Calculated properties

Formula & Symmetry & Theory & Linear birefringence & n \\
\hline
Ba$_2$AcN$_2$Cl & P$\bar{3}$m1 & r2SCAN, of the electrons alone, at long wavelengths & 0.196 & 2.400 \\